DFT results

KMn(CO3)F in No. 188
functional: r²SCAN
magnetic moment per atom: 0.00 μ_B/atom